Ni$_{3}$CoGe$_{2}$Si$_{2}$ (Pm, #6) by LDA → N(E) within ~0.2 eV of E$_{F}$ 0.299 states/eV per atom
IrWO5 (Amm2) by PBE → N(E) within ~0.2 eV of E$_{F}$ 0.264 states/eV per atom